Calculated properties

At the r²SCAN ΔSCF on r²SCAN+rVV10 geometries level, a surface Co atom (bonded to 9 Co, and to Cl and In of the adsorbate; 0.1 Å above the adsorbate-free surface's top heavy atom) beside reacted InCl3 (split into In (on Co) and 3 × Cl (on Co)) on Co(0001) (clean surface) (surface concentration Γ = 1.19 nm⁻²) (remark: its lab check passed, but had no case like this; other products may be lower; about the mean of a spin-split line) shows a Co 2p3/2 core-level shift with respect to the substrate line of -0.13 eV, an initial-state contribution to the substrate-referenced cobalt 2p3/2 binding-energy shift of -0.19 eV and a final-state relaxation term in BE(Co 2p3/2) − BE(substrate Co 2p3/2) of 0.06 eV.